Computed values

Rb1 Sb2 Zn2 [I4/mmm]; r²SCAN; density: 5.27 g/cc; cohesive energy per atom: 2.10 eV atom⁻¹; Fermi-level density of states: 0.209 per eV per atom
alpha-Ta2C [P-3m1]; r²SCAN; density: 14.99 g/cc; cohesive energy per atom: 8.54 eV atom⁻¹; Fermi-level density of states: 0.209 per eV per atom [observed: density = 15.1 g/cm³ (298 K); Ta2C (hexagonal): cohesive energy = 8.58 eV per atom (atomization energy from thermochemical data at 298 K)]
B1 Ca3 O3 Sb1 [P6$_3$/mmc]; r²SCAN; density: 3.44 g/cc; energy relative to competing phases: -42 meV per atom; cohesive energy per atom: 5.53 eV atom⁻¹
Ti2CuIn [P4/mmm]; r²SCAN+rVV10; density: 6.88 g/cc; energy relative to competing phases: 49 meV per atom; cohesive energy per atom: 4.33 eV atom⁻¹; Fermi-level density of states: 0.59 per eV per atom
Bi4Te5S [R-3m]; rev-vdW-DF2; density: 7.50 g/cc; energy relative to competing phases: 3 meV per atom
epsilon-FeSi; r²SCAN+rVV10; density: 6.40 g/cc; energy relative to competing phases: -25 meV per atom; cohesive energy per atom: 5.17 eV atom⁻¹; Fermi-level density of states: 0.33 per eV per atom [observed: density = 6.1 g/cm³ (cubic, 298 K)]
Se4 Sn1 Sr1 Zn1 [Fdd2]; r²SCAN; density: 4.90 g/cc; energy relative to competing phases: -5 meV per atom; cohesive energy per atom: 3.49 eV atom⁻¹ [observed: Se4 Sn1 Sr1 Zn1 (orthorhombic): density = 5.009 g/cm³ (X-ray density)]
Al1 Ga1 Sb2 [P$\bar{4}$m2]; r²SCAN+rVV10; density: 4.90 g/cc; energy relative to competing phases: 4 meV per atom; cohesive energy per atom: 3.31 eV atom⁻¹
PdTe4 [C2/m]; rev-vdW-DF2; density: 6.75 g/cc; energy relative to competing phases: 139 meV per atom; Fermi-level density of states: 0.62 per eV per atom
tetragonal CaTiO$_3$; r²SCAN; density: 4.04 g/cc; energy relative to competing phases: 18 meV per atom; cohesive energy per atom: 6.49 eV atom⁻¹ [observed: CaTiO3 (orthorhombic phase II, Pnma): density = 4.1 g/cm³ (298 K)]
BaZn [Pm-3m]; r²SCAN; density: 4.96 g/cc; energy relative to competing phases: 31 meV per atom; cohesive energy per atom: 1.91 eV atom⁻¹; Fermi-level density of states: 0.72 per eV per atom
SmTiO3Cl [C2/m]; r²SCAN+rVV10; density: 5.08 g/cc; energy relative to competing phases: 5 meV per atom
Li1 Ni1 O6 Pb2 [P1]; r²SCAN; density: 8.28 g/cc; energy relative to competing phases: 41 meV per atom; cohesive energy per atom: 4.07 eV atom⁻¹; Fermi-level density of states: 0.01 per eV per atom
Co4 Fe3 Ge1 [Im$\bar{3}$m]; r²SCAN; density: 8.54 g/cc; energy relative to competing phases: 16 meV per atom; cohesive energy per atom: 4.79 eV atom⁻¹; Fermi-level density of states: 0.27 per eV per atom
Ti4N5 [I4/m]; r²SCAN+rVV10; density: 4.77 g/cc; energy relative to competing phases: 45 meV per atom; cohesive energy per atom: 6.65 eV atom⁻¹; Fermi-level density of states: 0.22 per eV per atom
Na2 O2 Pd1 [Immm]; r²SCAN; density: 4.55 g/cc; energy relative to competing phases: -78 meV per atom; cohesive energy per atom: 3.62 eV atom⁻¹ [observed: Na2 O2 Pd1 (orthorhombic): density = 4.6 g/cm³ (X-ray density, X-ray diffraction)]